DFT results

Q: What does LDA give for Al2Ga2P3N (space group Cm) (2:2 superlattice)?
A: The mean distance from Ga to its nearest neighbour is 2.072 Å and the mean distance from Al to its nearest neighbour is 1.963 Å.